Task: estimate the r²SCAN result for quadruple perovskite CaCu3Mn4O12 (Im-3).
Answer: TC 206 K, magnetic transition temperature (MFA) 296 K, Curie-Weiss temperature θCW -263 K and magnon energy bandwidth 264 meV
In the lab, it shows a Curie temperature of 355 K (A-site-ordered perovskite).

Q: What does r²SCAN give for Fe6CrB2 (No. 71)?
A: The V/N is 10.2 Å³/atom.

Task: estimate the r²SCAN result for Zn2Pt2MgY (No. 164).
Answer: ε2^inter(3 eV) 11 and ε2^inter(5 eV) 6.4

Task: estimate the r²SCAN+U result for MnCmTeO6 (No. 15).
Answer: VB1–VB2 splitting in the spin channel of the VBM 0.01 eV

Q: What does r²SCAN+rVV10 give for FrGdZnSe3 (Cmcm)?
A: The Se 4p-band center vs. VBM (occupied states) is -1.67 eV.

Q: What does r²SCAN+rVV10 give for La6CuSb2 (P-62m)?
A: The Sb 5s electron count per atom (filled states) is 1.5, the barycentre of the filled part of the Sb 5s band referenced to the Fermi energy is -9.31 eV, the Sb 5p electron count per atom (filled states) is 3.6 and the barycentre of the filled part of the Sb 5p band referenced to the Fermi energy is -2.64 eV.

Task: estimate the r²SCAN+rVV10 result for Na2Sb5O3S2C2N2F9 (No. 2).
Answer: F 2p electron count per atom (filled states) 5.6 and F 2p-band center vs. VBM (occupied states) -4.47 eV

Task: estimate the r²SCAN result for Ag11Sr3 (No. 71).
Answer: mean Sr Bader volume 19.7 Å³ and mean Ag Bader volume 23.5 Å³

Q: What does r²SCAN give for RbLi2(IO3)3 (P21/c)?
A: The energy separation between the two highest valence bands is 0.00 eV.

Task: estimate the r²SCAN result for Sr3AgZn3 (C2/m).
Answer: plasma frequency 3.05 eV, rms Fermi velocity ⟨v_F²⟩^(1/2) 3.67 ×10⁵ m/s, ρλ 22.0 ×10⁻¹⁶ Ω m², ωp,min 2.02 eV, maximum plasma energy ħω_p 3.73 eV and ρ0λ along the best axis 15.3 ×10⁻¹⁶ Ω m²

Task: estimate the r²SCAN result for CoFe3 (No. 51).
Answer: C44 69.1 GPa, C55 131 GPa and C66 129 GPa

Task: estimate the r²SCAN result for Ga2PtLi2 (No. 166).
Answer: V/N 14.1 Å³/atom